Simulation summary

AlSbO3 [P-31c] by r²SCAN+rVV10 → compression modulus 49 GPa
titanium vanadium sulfide (TiV2S3) [P63/mmc] by GGA-PBE → compression modulus 125 GPa
hafnium mercury selenide (Hf6Hg2Se) [P-62m] by r²SCAN → compression modulus 130 GPa
NiSbAs [Pmn21] by r²SCAN → compression modulus 109 GPa
chromium ruthenium carbide (Cr2Ru2C) [P-3m1] by r²SCAN → compression modulus 235 GPa
CrThO4(IO3)2 [P212121] by r²SCAN+rVV10 → compression modulus 51 GPa
palladium zinc selenide (Pd5ZnSe) [P4/mmm] by r²SCAN → compression modulus 152 GPa
NdCrB2S [P3m1] by GGA-PBE → compression modulus 132 GPa